Al2CS (space group R3m), N substituting for C, under -3.6% of biaxial strain in the (0001) plane (on the ordered crystal's own axes), 1 in 7; DFT (PBE); a 3.332 Å; c-axis lattice parameter 18.37 Å; mean dopant–neighbour distance over the 4 closest atoms 1.945 Å; relative variation of the volume per atom -0.746 %
WGeSi (space group Cmcm), point defect Sn_Si, site fraction 1/12; DFT (PBE); a 4.677 Å; b-axis length 8.139 Å; c-axis lattice parameter 4.672 Å; mean dopant–neighbour distance over the 10 closest atoms 2.778 Å; relative variation of the volume per atom 1.812 %
alpha-GeTe (space group R3m), (11-20) surface, 8.4 Å film; PW91; ionization potential (IP) 4.83 eV
ZrTiVN3 (space group P3m1), (11-20) surface, 6.1 Å film; r2SCAN meta-GGA; γ_surf 2.50 J m-2
(11-20) InBP2 surface (space group R3m), 7.3 Å thin film; DFT (PBEsol); ionization potential (IP) 5.02 eV
Ru2GaBi (space group P21); DFT (PBEsol); N(E) within ~0.2 eV of EF 0.792 states/eV per atom
ZrTiSe4 (space group P2/m), sheet, 2 monolayers; revPBE (remark: doubtful); N(E) within ~0.2 eV of EF 0.167 states/eV per atom
(11-20) Li4PCl surface (space group R-3m), 6.3 Å thin film; PBE0@PBE; calculated electronic band gap 2.64 eV
YCu2 (space group Imma), (100) surface, 4.2 Å film; r2SCAN meta-GGA; vacuum work function 3.61 eV
ZrSnS2Se2 (space group Pm), sheet, 2 monolayers; rev-vdW-DF2 (remark: doubtful); vacuum work function 6.06 eV
(110) zincblende SiGe surface, 9.8 Å film with H-terminated surfaces; PBE0@PBE; ionization potential (IP) 5.19 eV
ThAu (space group Cmcm); r2SCAN meta-GGA; a 3.851 Å; b-axis length 11.81 Å; c-axis lattice parameter 4.585 Å
SrCaTi2O6 (space group I-42m); r2SCAN meta-GGA; crystallographic density Dx 4.567 g/cm3; average nearest-neighbor distance 2.069 Å; a 5.443 Å; c-axis lattice parameter 7.842 Å; average nearest-neighbor distance around Ca (CN = 8) 2.591 Å; average nearest-neighbor distance around Sr (CN = 8) 2.649 Å
MoSi3C4 (space group P3m1), neutral C vacancy (site 3 of 4), 32-atom cell; DFT (PBE); average outward displacement of the defect's nearest neighbors -0.153 Å; largest host-atom relaxation distance 0.196 Å
TiAl2 (space group Cmmm); DFT (PBEsol); N(E) within ~0.4 eV of EF 0.487 states/eV per atom
(010) PtNiSi2 surface (space group Pmc21), 5.8 Å thin film; DFT (PBEsol); average nearest-neighbor distance 2.301 Å; film thickness (nucleus to nucleus) 4.504 Å; minimum distance between any two atoms 2.273 Å
MgO, (001) film, about 8 Å thick, with Cd for the outermost Mg; PBE+D3; ionization potential (IP) 2.77 eV
Ge5Si (space group I-4m2), (100) surface, 4.0 Å film, hydrogen-capped; DFT-LDA; calculated smallest direct gap 1.800 eV
PdCoO2 delafossite, point defect Cl_O, site fraction 1/14; DFT (PBE); substitutional energy 2.95 eV
LiFeP (space group P4/nmm), point defect Cd_Li, 25% Cd-doped; DFT (PBEsol) (remark: doubtful); c-axis lattice parameter 5.799 Å; mean dopant–neighbour distance over the 9 closest atoms 2.773 Å; relative variation of the volume per atom 2.857 %
HfTiSe2Te2 (space group Pm), point defect As_Te (next to 1 Hf and 2 Ti), site fraction 1/8; rev-vdW-DF2; N(E) within ~0.4 eV of EF 0.342 states/eV per atom
(010) Na6ZnGe2 surface (space group C2/m), 5.2 Å thin film; PBEsol+D3(BJ) (remark: doubtful); vacuum work function 2.37 eV
(100) LiC surface (space group Immm), 7.3 Å thin film; r2SCAN meta-GGA; electron affinity 2.39 eV
(001) aluminium phosphate surface (space group P21), 9.0 Å thin film; DFT (PBEsol) (remark: doubtful: it includes the strain energy of another functional's geometry); γ_surf 0.94 J m-2